First-principles data

r2SCAN+rVV10 predicts that CsK2AgS2 (space group Pnnm) has an average partial charge on cesium by Bader partitioning of 0.76 e, an average partial charge on potassium by Bader partitioning of 0.80 e, an average partial charge on silver by Bader partitioning of 0.08 e and an average partial charge on sulfur by Bader partitioning of -1.22 e. r2SCAN meta-GGA predicts that YMg6Zn6 (space group Immm) has a CIELAB lightness L* of 90, a CIE 1976 a* coordinate of 0.00, a CIELAB yellow-blue coordinate b* of 0.00 and a chroma in the CIE L*a*b* colour space of 0.00. r2SCAN meta-GGA predicts that TmMoO4F (space group P21/c) has a mean atoms-in-molecules (AIM) basin volume for Tm of 11.7 Å³, a mean atoms-in-molecules (AIM) basin volume for Mo of 10.2 Å³, a mean atoms-in-molecules (AIM) basin volume for O of 14.6 Å³ and a mean atoms-in-molecules (AIM) basin volume for F of 13.5 Å³. r2SCAN meta-GGA predicts that Ca3SiO5 (space group Cm) has an average partial charge on calcium by Bader partitioning of 1.59 e, an average partial charge on silicon by Bader partitioning of 3.30 e and an average partial charge on oxygen by Bader partitioning of -1.61 e. r2SCAN meta-GGA gives DyPdIn (space group P-62m) a wavelength of the dip in R(λ) of 400 nm and a minimum reflectance of the dip of 43 %. r2SCAN+rVV10 gives Fr2ZrS3 (space group Cmcm) a hole effective mass along the c axis of 0.30 m_e, a hole effective mass along the b axis of 3.5 m_e and an effective mass of holes in the a direction of 26 m_e. r2SCAN meta-GGA predicts that Pd4Pt4Au (space group I4/mmm) has a Pd 4d PDOS per atom integrated over occupied states of 9.2, an occupied Pd 4d band center relative to the Fermi level of -2.65 eV, a Pt 5d PDOS per atom integrated over occupied states of 9.0, an occupied Pt 5d band center relative to the Fermi level of -3.00 eV, an Au 5d PDOS per atom integrated over occupied states of 9.6 and an occupied Au 5d band center relative to the Fermi level of -4.43 eV. r2SCAN+U predicts that Na2CeYF8 (space group I-4m2) has a mean atomic volume of 13.9 Å^3/atom. HSE06 hybrid DFT predicts that Ag2AlF6 (space group P21/c) has a magnitude of the largest Ag magnetic moment within atomic spheres of 0.34 Bohr magnetons. r2SCAN+U predicts that Sr4MnTi3O12 (space group Im-3m) has a ΔE_hull of 3 meV atom⁻¹ and a mass density of 5.26 g/cm³. r2SCAN meta-GGA predicts that EuThF6 (space group Cmme) has a net magnetic moment μ of 0.88 Bohr magnetons per atom. r2SCAN+rVV10 predicts that Rb2PdCl4 (space group P4/mmm) has a mean atoms-in-molecules (AIM) basin volume for Rb of 26.7 Å³, a mean atoms-in-molecules (AIM) basin volume for Pd of 22.2 Å³ and a mean atoms-in-molecules (AIM) basin volume for Cl of 31.3 Å³. r2SCAN+rVV10 gives the 151Eu Mössbauer parameters of C10H18Cl3EuN2O5 (space group P-1) a Eu Mössbauer isomer shift with respect to EuF3 of 1.1 mm/s. HSE06 hybrid DFT predicts that Li3BiZn2O6 (space group C2/m) has a calculated direct band gap of 3.21 eV, a calculated band gap including spin-orbit coupling of 3.14 eV and a calculated minimum vertical band gap in the presence of SOC of 3.24 eV. r2SCAN meta-GGA predicts that Hf3Mn2Fe (space group P4/mmm) has a mean atoms-in-molecules (AIM) basin volume for Hf of 15.5 Å³, a mean atoms-in-molecules (AIM) basin volume for Mn of 17.9 Å³ and a mean atoms-in-molecules (AIM) basin volume for Fe of 17.3 Å³. r2SCAN meta-GGA predicts that CoNi (space group P4/nmm) has a Co 3d PDOS per atom integrated over occupied states of 7.7, an occupied Co 3d band center relative to the Fermi level of -3.00 eV, a Ni 3d PDOS per atom integrated over occupied states of 8.8 and an occupied Ni 3d band center relative to the Fermi level of -2.35 eV. r2SCAN meta-GGA gives Nb2Ru3Zn2 (space group C2/m) a ħω_p (intraband, unscreened) of 3.14 eV, a lowest unscreened intraband plasma energy over electric-field directions of 2.77 eV, a lowest bulk plasmon energy of 13.42 eV, a solar absorptance at zero transmittance of 43 %, a luminous transmittance T_lum for a 10 nm thin film of 13 % and a width of the photon-energy range with hyperbolic dispersion of 0.00 eV. r2SCAN+rVV10 predicts that CsRb2TcBr8 (space group P2/m) has a zz component of the Cs electric-field-gradient tensor in its principal axis system of 4.59 ×10²¹ V/m², a η of the EFG at Cs of 0.09, a Cs NQCC (absolute value) of 0.381 MHz, a maximum cesium nuclear quadrupole resonance (NQR) frequency of 0.082 MHz, a zz component of the Rb electric-field-gradient tensor in its principal axis system of -2.61 ×10²¹ V/m² and a η of the EFG at Rb of 0.21. r2SCAN meta-GGA gives K6Pb2O5 (space group P-1) a CBM effective mass of 1.30 m_e. r2SCAN meta-GGA predicts that Ba2Bi2CuZnF14 (space group C2/c) has a Cu atomic magnetic moment μ(Cu) of 0.77 Bohr magnetons. r2SCAN meta-GGA gives Sr2Au5Al (space group I4mm) a formation enthalpy of -0.64 eV/atom. HSE06 hybrid DFT gives CsBiCo2Cl8 (space group R-3) a calculated direct band gap of 4.11 eV and a calculated band gap including spin-orbit coupling of 3.50 eV. r2SCAN+rVV10 shifted to the HSE06 gap gives ordered W0.5Mo0.5Se0.5S1.5 (space group P3m1) a RI at 589 nm (polarization ⊥ c) of 4.90 and a refractive index n in the crystallographic c direction at λ = 589 nm of 3.18. r2SCAN meta-GGA predicts that TiCr3Ga2C2 (space group P3m1) has a mean atomic volume of 12.3 Å^3/atom. r2SCAN meta-GGA predicts that Li2V2O3(PO4)2 (space group P21212) has a m*_DOS (electrons) of 6.6 m_e, an effective density of states at the conduction band edge at 300 K of 4.2e+20 cm⁻³, a splitting between the lowest and second-lowest conduction bands of 0.00 eV, a m_h* of 14 m_e, an effective hole mass for density of states calculations of 16 m_e and a valence-band effective DOS at 300 K of 1.5e+21 cm⁻³. r2SCAN+U shifted to the HSE06 gap gives Mg7Mn5O12 (space group P3m1) a long-wavelength refractive index of 1.86, a high-frequency dielectric constant of 3.47, a 589 nm refractive index of 1.90, a double refraction at long wavelengths of 0.014, a birefringence Δn at 589 nm of 0.017 and an Abbe number of 38. r2SCAN meta-GGA gives La3Pd4Si2 (space group C2/m) a mean atomic volume of 22.5 Å^3/atom. r2SCAN meta-GGA predicts that Nb2Zn3Al (space group R-3m) has an intraband plasma frequency of 3.38 eV, a v_F,rms of 3.54 ×10⁵ m/s, a λ × ρ_0 of 16.6 ×10⁻¹⁶ Ω m², a minimum unscreened plasma frequency of 3.36 eV, a maximum Drude plasma frequency of 3.40 eV and a product of bulk resistivity and mean free path (ρ_0λ) along the optimal axis of 16.1 ×10⁻¹⁶ Ω m². r2SCAN meta-GGA predicts that CuNb13O33 (space group C2/m) has a CBM effective mass of 0.93 m_e. r2SCAN meta-GGA predicts that Ta3GaN (space group Cmcm) has a N 2p PDOS per atom integrated over occupied states of 4.0 and an occupied N 2p band center relative to the Fermi level of -6.70 eV. r2SCAN+rVV10 gives Rb5Pb3Br12 (space group P-62m) an average partial charge on rubidium by Bader partitioning of 0.84 e, an average partial charge on lead by Bader partitioning of 1.22 e and an average partial charge on bromine by Bader partitioning of -0.66 e. r2SCAN meta-GGA predicts that LaIr2Al2 (space group P4/nmm) has an interband ε_2 at 0.5 eV of 50, an interband ε_2 at 0.75 eV of 28, an interband ε_2 at 1 eV of 19, an interband ε_2 at 1.25 eV of 20, an interband ε_2 at 1.5 eV of 27 and an interband ε_2 at 2 eV of 21.